Relaxed structures from a DFT study of a neutral Mg atom on Ga's site in clean GaAs(110)

They can include metastable forms and reference structures, such as a clean host or a free molecule. Learned potentials proposed many of the starting structures, and made any amorphous part.

A slab (As54Ga53H12Mg, net moment 1 μB), relaxed in r2SCAN+rVV10 with the first 24 atoms held:
120
Lattice="11.9806 0 0 0 11.2954 0 0 0 30" pbc="T T F"
H 0 0.529 6.033
H 3.994 0.529 6.033
H 7.987 0.529 6.033
H 1.997 3.73 6
H 5.99 3.73 6
H 9.984 3.73 6
H 0 6.176 6.033
H 3.994 6.176 6.033
H 7.987 6.176 6.033
H 1.997 9.378 6
H 5.99 9.378 6
H 9.984 9.378 6
As 0 1.412 7.282
As 3.994 1.412 7.282
As 7.987 1.412 7.282
Ga 1.997 2.824 7.282
Ga 5.99 2.824 7.282
Ga 9.984 2.824 7.282
As 0 7.06 7.282
As 3.994 7.06 7.282
As 7.987 7.06 7.282
Ga 1.997 8.472 7.282
Ga 5.99 8.472 7.282
Ga 9.984 8.472 7.282
Ga 0 5.566 9.232
Ga 3.994 5.567 9.232
Ga 7.987 5.567 9.232
Ga 0 11.215 9.232
Ga 3.994 11.215 9.234
Ga 7.987 11.215 9.234
As 1.997 4.155 9.3
As 5.99 4.154 9.3
As 9.983 4.155 9.3
As 1.997 9.803 9.299
As 5.99 9.803 9.3
As 9.984 9.803 9.299
As 0 1.327 11.243
As 3.994 1.326 11.246
As 7.987 1.326 11.246
As 0 6.973 11.243
As 3.994 6.974 11.243
As 7.987 6.974 11.243
Ga 1.998 2.739 11.283
Ga 5.991 2.739 11.282
Ga 9.983 2.739 11.282
Ga 1.997 8.386 11.279
Ga 5.991 8.387 11.283
Ga 9.984 8.386 11.279
As 1.998 4.154 13.267
As 5.991 4.152 13.267
As 9.983 4.154 13.267
Ga 0 5.567 13.252
Ga 3.996 5.567 13.252
Ga 7.986 5.567 13.251
As 1.997 9.802 13.262
As 5.99 9.802 13.269
As 9.984 9.802 13.262
Ga 0.001 11.216 13.251
Ga 3.994 11.216 13.257
Ga 7.988 11.216 13.257
As 0.001 1.331 15.252
As 3.995 1.326 15.263
As 7.986 1.325 15.263
Ga 2.001 2.742 15.262
Ga 5.991 2.742 15.263
Ga 9.981 2.741 15.261
As 0 6.976 15.253
As 3.995 6.976 15.253
As 7.987 6.976 15.253
Ga 1.998 8.39 15.254
Ga 5.991 8.392 15.264
Ga 9.984 8.391 15.254
As 2.001 4.158 17.247
As 5.991 4.153 17.248
As 9.98 4.158 17.245
As 1.997 9.811 17.235
As 5.991 9.812 17.249
As 9.986 9.811 17.235
Ga 0.001 5.565 17.261
Ga 4.001 5.573 17.268
Ga 7.982 5.573 17.267
Ga 0.002 11.227 17.268
Ga 3.995 11.23 17.29
Ga 7.988 11.229 17.289
Ga 2.004 2.748 19.244
Ga 9.981 2.747 19.241
Ga 1.986 8.384 19.212
Ga 5.992 8.404 19.245
Ga 9.997 8.386 19.213
As 0.002 1.325 19.274
As 4.002 1.329 19.299
As 7.98 1.332 19.296
Ga 5.99 2.784 19.278
As 0 6.947 19.271
As 3.992 6.977 19.267
As 7.992 6.978 19.265
As 2.014 4.167 21.25
As 9.971 4.172 21.243
As 1.995 9.815 21.195
As 9.988 9.816 21.198
As 5.991 9.852 21.235
As 5.994 4.178 21.267
Ga 0.004 5.576 21.346
Ga 4.022 5.6 21.328
Ga 7.963 5.602 21.326
Ga 0.002 11.243 21.34
Ga 3.976 11.269 21.391
Ga 8.006 11.271 21.387
Ga 2.005 2.312 22.82
Ga 9.985 2.316 22.811
Ga 1.996 8.003 22.787
Ga 5.994 8.014 22.796
Ga 9.99 8.002 22.787
Mg 5.984 2.366 23.071
As 0.001 1.154 23.478
As 0.003 6.818 23.478
As 3.996 6.83 23.471
As 7.991 6.828 23.47
As 3.851 1.029 23.569
As 8.13 1.045 23.558

A slab (As54Ga53H12Mg, net moment 0.6 μB), relaxed in r2SCAN+rVV10 with the first 24 atoms held:
120
Lattice="11.9806 0 0 0 11.2954 0 0 0 30" pbc="T T F"
H 0 0.529 6.033
H 3.994 0.529 6.033
H 7.987 0.529 6.033
H 1.997 3.73 6
H 5.99 3.73 6
H 9.984 3.73 6
H 0 6.176 6.033
H 3.994 6.176 6.033
H 7.987 6.176 6.033
H 1.997 9.378 6
H 5.99 9.378 6
H 9.984 9.378 6
As 0 1.412 7.282
As 3.994 1.412 7.282
As 7.987 1.412 7.282
Ga 1.997 2.824 7.282
Ga 5.99 2.824 7.282
Ga 9.984 2.824 7.282
As 0 7.06 7.282
As 3.994 7.06 7.282
As 7.987 7.06 7.282
Ga 1.997 8.472 7.282
Ga 5.99 8.472 7.282
Ga 9.984 8.472 7.282
Ga 0 5.568 9.233
Ga 3.993 5.568 9.233
Ga 7.987 5.568 9.233
Ga 0 11.215 9.233
Ga 3.993 11.215 9.233
Ga 7.987 11.215 9.233
As 1.997 4.155 9.299
As 5.99 4.155 9.298
As 9.984 4.155 9.299
As 1.997 9.802 9.3
As 5.99 9.802 9.3
As 9.984 9.803 9.299
As 0 1.327 11.243
As 3.993 1.326 11.243
As 7.986 1.327 11.243
As 0 6.975 11.243
As 3.993 6.975 11.243
As 7.987 6.975 11.243
Ga 1.997 2.74 11.281
Ga 5.989 2.741 11.281
Ga 9.983 2.741 11.282
Ga 1.996 8.389 11.286
Ga 5.99 8.389 11.286
Ga 9.983 8.389 11.283
As 1.996 4.156 13.263
As 5.99 4.156 13.263
As 9.983 4.156 13.265
Ga 0 5.572 13.255
Ga 3.993 5.572 13.254
Ga 7.986 5.571 13.254
As 1.997 9.802 13.271
As 5.989 9.802 13.27
As 9.983 9.806 13.265
Ga 0.001 11.218 13.255
Ga 3.992 11.219 13.256
Ga 7.984 11.218 13.255
As 0.002 1.328 15.256
As 3.993 1.327 15.257
As 7.984 1.328 15.256
Ga 1.998 2.746 15.259
Ga 5.986 2.746 15.259
Ga 9.982 2.739 15.257
As 3.993 6.981 15.253
As 7.987 6.984 15.253
As 11.979 6.984 15.253
Ga 1.997 8.4 15.276
Ga 5.987 8.4 15.275
Ga 9.983 8.398 15.263
As 1.99 4.172 17.233
As 5.995 4.173 17.232
As 9.983 4.153 17.239
As 9.983 9.814 17.246
Ga 3.992 5.583 17.273
Ga 7.992 5.578 17.266
Ga 11.972 5.577 17.266
As 2.003 9.816 17.259
As 5.981 9.816 17.259
Ga 0.003 11.226 17.279
Ga 7.98 11.226 17.279
Ga 3.991 11.258 17.307
Ga 2.013 2.744 19.213
Ga 5.968 2.744 19.212
Ga 9.981 2.727 19.227
Ga 9.981 8.401 19.241
As 0.007 1.316 19.285
As 3.992 1.333 19.305
As 7.976 1.316 19.285
As 3.991 6.986 19.269
As 7.988 6.971 19.266
As 11.976 6.971 19.266
Ga 1.986 8.412 19.268
Ga 5.995 8.412 19.267
As 1.993 4.183 21.201
As 5.987 4.183 21.201
As 9.98 4.169 21.21
As 9.981 9.822 21.242
Ga 3.989 5.602 21.328
Ga 7.985 5.593 21.331
Ga 11.974 5.592 21.331
As 1.98 9.805 21.265
As 6.001 9.805 21.263
Ga 0.004 11.22 21.36
Ga 7.975 11.22 21.36
Mg 3.99 0.065 21.612
Ga 9.979 2.343 22.801
Ga 1.953 7.962 22.794
Ga 6.02 7.963 22.794
Ga 9.978 7.973 22.807
Ga 2.026 2.444 22.896
Ga 5.951 2.445 22.896
As 0.013 1.199 23.471
As 7.965 1.199 23.471
As 3.988 6.811 23.463
As 8 6.765 23.496
As 11.956 6.763 23.498
As 3.989 1.469 23.828

A slab (As54Ga53H12Mg, net moment 0.5 μB), relaxed in r2SCAN+rVV10 with the first 24 atoms held:
120
Lattice="11.9806 0 0 0 11.2954 0 0 0 30" pbc="T T F"
H 0 0.529 6.033
H 3.994 0.529 6.033
H 7.987 0.529 6.033
H 1.997 3.73 6
H 5.99 3.73 6
H 9.984 3.73 6
H 0 6.176 6.033
H 3.994 6.176 6.033
H 7.987 6.176 6.033
H 1.997 9.378 6
H 5.99 9.378 6
H 9.984 9.378 6
As 0 1.412 7.282
As 3.994 1.412 7.282
As 7.987 1.412 7.282
Ga 1.997 2.824 7.282
Ga 5.99 2.824 7.282
Ga 9.984 2.824 7.282
As 0 7.06 7.282
As 3.994 7.06 7.282
As 7.987 7.06 7.282
Ga 1.997 8.472 7.282
Ga 5.99 8.472 7.282
Ga 9.984 8.472 7.282
Ga 0 5.568 9.234
Ga 3.993 5.569 9.234
Ga 7.987 5.569 9.234
Ga 0 11.216 9.234
Ga 3.993 11.214 9.234
Ga 7.987 11.214 9.234
As 1.997 4.155 9.3
As 5.99 4.157 9.293
As 9.983 4.155 9.3
As 1.996 9.802 9.299
As 5.99 9.802 9.301
As 9.985 9.802 9.299
As 0 1.333 11.242
As 3.994 1.325 11.245
As 7.986 1.324 11.245
As 0 6.972 11.247
As 3.992 6.976 11.245
As 7.988 6.976 11.246
Ga 2 2.741 11.284
Ga 5.99 2.741 11.271
Ga 9.979 2.741 11.284
Ga 1.995 8.389 11.284
Ga 5.99 8.39 11.287
Ga 9.985 8.39 11.284
As 5.99 4.153 13.246
As 2 4.149 13.272
As 9.979 4.149 13.272
Ga -0.001 5.557 13.252
Ga 3.995 5.57 13.258
Ga 7.984 5.57 13.258
As 1.993 9.811 13.263
As 5.99 9.807 13.27
As 9.987 9.811 13.262
Ga -0.001 11.228 13.254
Ga 3.994 11.225 13.266
Ga 7.985 11.224 13.266
As 3.982 6.996 15.248
As 7.997 6.996 15.248
Ga 1.98 8.39 15.248
Ga 9.999 8.39 15.248
As -0.001 1.332 15.262
As 4.001 1.329 15.272
As 7.978 1.329 15.271
Ga 2.003 2.742 15.275
Ga 9.975 2.741 15.274
Ga 5.989 2.774 15.262
As -0.001 6.958 15.253
Ga 5.989 8.399 15.271
As 5.99 4.211 17.197
As 1.983 9.788 17.236
As 9.996 9.788 17.236
As 2.008 4.162 17.257
As 9.971 4.162 17.257
Ga 4.005 5.592 17.262
Ga 7.973 5.593 17.261
Ga 11.979 5.56 17.278
As 5.989 9.813 17.255
Ga 3.969 11.213 17.295
Ga 8.008 11.213 17.294
Ga 11.979 11.223 17.28
Ga 2.007 2.728 19.244
Ga 9.97 2.729 19.244
Ga 1.996 8.385 19.239
Ga 5.988 8.397 19.247
Ga 9.98 8.385 19.238
As 3.941 1.275 19.29
As 8.037 1.275 19.289
As 11.979 1.339 19.276
Mg 5.988 2.788 19.294
As 3.995 6.963 19.299
As 7.982 6.963 19.299
As 11.979 6.959 19.283
As 2.007 4.187 21.24
As 9.969 4.187 21.24
As 1.977 9.808 21.239
As 5.988 9.843 21.234
As 9.999 9.808 21.238
Ga 3.962 11.24 21.34
Ga 8.012 11.24 21.341
Ga 11.978 11.253 21.331
As 5.988 4.263 21.384
Ga 3.991 5.638 21.42
Ga 7.985 5.638 21.421
Ga 11.978 5.591 21.356
Ga 2 2.351 22.811
Ga 9.974 2.351 22.811
Ga 1.971 8.015 22.846
Ga 5.987 8.042 22.841
Ga 10.003 8.015 22.846
Ga 5.987 2.389 22.852
As 3.99 1.163 23.484
As 7.984 1.163 23.484
As 11.978 1.169 23.476
As 11.977 6.794 23.51
As 3.976 6.887 23.548
As 7.998 6.887 23.548

A slab (As54Ga53H12Mg, net moment 0.1 μB), relaxed in r2SCAN+rVV10 with the first 24 atoms held:
120
Lattice="11.9806 0 0 0 11.2954 0 0 0 30" pbc="T T F"
H 0 0.529 6.033
H 3.994 0.529 6.033
H 7.987 0.529 6.033
H 1.997 3.73 6
H 5.99 3.73 6
H 9.984 3.73 6
H 0 6.176 6.033
H 3.994 6.176 6.033
H 7.987 6.176 6.033
H 1.997 9.378 6
H 5.99 9.378 6
H 9.984 9.378 6
As 0 1.412 7.282
As 3.994 1.412 7.282
As 7.987 1.412 7.282
Ga 1.997 2.824 7.282
Ga 5.99 2.824 7.282
Ga 9.984 2.824 7.282
As 0 7.06 7.282
As 3.994 7.06 7.282
As 7.987 7.06 7.282
Ga 1.997 8.472 7.282
Ga 5.99 8.472 7.282
Ga 9.984 8.472 7.282
Ga 3.993 5.57 9.237
Ga 7.988 5.569 9.235
Ga 11.979 5.569 9.235
Ga 0.003 11.215 9.234
Ga 3.993 11.213 9.223
Ga 7.983 11.215 9.234
As 1.995 4.156 9.3
As 5.991 4.156 9.3
As 9.984 4.152 9.302
As 1.997 9.799 9.301
As 5.99 9.799 9.301
As 9.984 9.807 9.298
As 0.004 1.32 11.249
As 3.993 1.325 11.22
As 7.982 1.32 11.249
As 3.993 6.978 11.248
As 7.992 6.982 11.242
As 11.975 6.982 11.242
Ga 1.997 2.741 11.285
Ga 5.988 2.742 11.284
Ga 9.983 2.727 11.28
Ga 1.995 8.394 11.294
Ga 5.989 8.394 11.294
Ga 9.983 8.399 11.284
Ga 8.003 5.566 13.242
Ga 11.961 5.565 13.242
Ga 3.991 11.246 13.245
As 9.983 4.133 13.265
As 1.984 4.173 13.257
As 6.001 4.174 13.257
Ga 3.992 5.575 13.263
As 2.002 9.802 13.281
As 5.982 9.802 13.281
As 9.983 9.804 13.277
Ga 0.005 11.216 13.268
Ga 7.979 11.216 13.268
As 3.992 1.378 15.193
Ga 2.006 2.759 15.247
Ga 5.976 2.759 15.246
As 0.009 1.329 15.271
As 7.975 1.329 15.271
Ga 9.981 2.729 15.272
As 3.991 6.982 15.264
As 8 6.952 15.251
As 11.964 6.951 15.251
Ga 1.967 8.377 15.28
Ga 6.013 8.376 15.278
Ga 9.981 8.388 15.273
As 1.998 4.157 17.26
As 5.983 4.157 17.26
As 9.981 4.157 17.257
Ga -0.001 5.572 17.287
Ga 3.99 5.582 17.282
Ga 7.979 5.572 17.287
As 1.941 9.756 17.253
As 6.043 9.755 17.252
As 9.982 9.813 17.254
Ga 0.003 11.199 17.283
Mg 3.991 11.242 17.296
Ga 7.977 11.199 17.283
Ga 1.97 8.391 19.24
Ga 6.004 8.391 19.241
Ga 9.978 8.396 19.242
As 0.008 1.336 19.279
As 7.971 1.336 19.279
Ga 9.979 2.744 19.25
Ga 2.007 2.777 19.288
Ga 5.969 2.777 19.287
As 3.989 6.98 19.292
As 7.994 6.954 19.311
As 11.964 6.953 19.312
As 3.99 1.385 19.378
As 9.978 9.849 21.228
As 2.004 9.853 21.234
As 5.972 9.853 21.234
As 1.979 4.211 21.282
As 5.998 4.211 21.282
As 9.978 4.171 21.263
Ga 0.001 11.265 21.343
Ga 7.974 11.265 21.343
Ga 3.987 0.019 21.404
Ga 3.988 5.623 21.365
Ga 7.998 5.613 21.391
Ga 11.957 5.612 21.391
Ga 9.976 2.341 22.837
Ga 1.988 8.034 22.818
Ga 5.985 8.034 22.818
Ga 9.977 8.042 22.826
Ga 1.998 2.371 22.853
Ga 5.974 2.371 22.853
As 0 1.166 23.502
As 7.973 1.166 23.502
As 3.987 6.856 23.503
As 7.986 6.863 23.515
As 11.969 6.862 23.515
As 3.987 1.198 23.582

A slab (As54Ga53H12Mg), relaxed in r2SCAN+rVV10 with the first 24 atoms held:
120
Lattice="11.9806 0 0 0 11.2954 0 0 0 30" pbc="T T F"
H 0 0.529 6.033
H 3.994 0.529 6.033
H 7.987 0.529 6.033
H 1.997 3.73 6
H 5.99 3.73 6
H 9.984 3.73 6
H 0 6.176 6.033
H 3.994 6.176 6.033
H 7.987 6.176 6.033
H 1.997 9.378 6
H 5.99 9.378 6
H 9.984 9.378 6
As 0 1.412 7.282
As 3.994 1.412 7.282
As 7.987 1.412 7.282
Ga 1.997 2.824 7.282
Ga 5.99 2.824 7.282
Ga 9.984 2.824 7.282
As 0 7.06 7.282
As 3.994 7.06 7.282
As 7.987 7.06 7.282
Ga 1.997 8.472 7.282
Ga 5.99 8.472 7.282
Ga 9.984 8.472 7.282
Ga 3.992 5.571 9.239
Ga 8.001 5.564 9.225
Ga 11.965 5.564 9.225
Ga 0.006 11.213 9.239
Ga 3.992 11.234 9.23
Ga 7.979 11.213 9.239
As 9.984 4.137 9.304
As 1.983 4.172 9.291
As 6.004 4.173 9.29
As 2.001 9.795 9.308
As 5.985 9.796 9.308
As 9.984 9.801 9.305
As 3.993 1.372 11.179
As 11.965 6.95 11.242
As 8.001 6.95 11.242
As 0.01 1.321 11.257
As 7.975 1.322 11.256
Ga 9.982 2.72 11.291
Ga 2.007 2.751 11.263
Ga 5.975 2.753 11.262
As 3.992 6.977 11.251
Ga 1.969 8.374 11.298
Ga 6.012 8.374 11.297
Ga 9.981 8.387 11.292
As 1.998 4.146 13.279
As 5.984 4.145 13.279
As 9.981 4.142 13.278
Ga 3.99 5.571 13.261
Ga 7.98 5.56 13.265
Ga 11.979 5.56 13.265
As 1.943 9.746 13.277
As 6.044 9.745 13.277
As 9.982 9.805 13.278
Ga 0.005 11.189 13.263
Mg 3.992 11.235 13.271
Ga 7.977 11.19 13.263
As 0.009 1.333 15.262
As 7.971 1.333 15.262
Ga 9.979 2.731 15.273
Ga 2.005 2.766 15.308
Ga 5.972 2.767 15.309
As 3.989 6.984 15.268
As 7.996 6.957 15.285
As 11.963 6.955 15.286
Ga 1.966 8.381 15.263
Ga 6.007 8.382 15.266
Ga 9.978 8.392 15.27
As 3.99 1.386 15.352
As 1.979 4.191 17.284
As 5.998 4.192 17.284
As 9.978 4.15 17.269
Ga 3.987 5.593 17.285
Ga 7.998 5.584 17.308
Ga 11.957 5.583 17.309
As 2 9.818 17.253
As 5.977 9.818 17.254
As 9.979 9.819 17.257
Ga 0.001 11.231 17.277
Ga 7.974 11.231 17.276
Ga 3.987 11.265 17.312
Ga 1.991 8.418 19.247
Ga 5.982 8.417 19.248
As 3.987 1.333 19.34
As 7.976 1.329 19.295
As 11.979 1.329 19.296
Ga 9.976 2.746 19.257
Ga 1.992 2.761 19.26
Ga 5.981 2.761 19.259
As 3.987 6.989 19.297
As 7.986 6.994 19.307
As 11.97 6.994 19.306
Ga 9.977 8.421 19.255
As 1.989 4.197 21.261
As 5.985 4.197 21.261
As 9.977 4.194 21.252
As 1.992 9.843 21.26
As 5.981 9.843 21.26
As 9.977 9.85 21.258
Ga 3.986 5.62 21.361
Ga 7.982 5.62 21.366
Ga 11.971 5.62 21.366
Ga 3.986 11.269 21.399
Ga 7.976 11.266 21.365
Ga 11.977 11.266 21.365
Ga 1.992 2.372 22.843
Ga 5.98 2.372 22.842
Ga 9.976 2.368 22.832
Ga 1.987 8.012 22.833
Ga 5.984 8.012 22.833
Ga 9.976 8.018 22.832
As 3.986 1.195 23.544
As 7.979 1.186 23.513
As 11.973 1.187 23.513
As 3.986 6.83 23.512
As 7.982 6.832 23.516
As 11.97 6.832 23.516
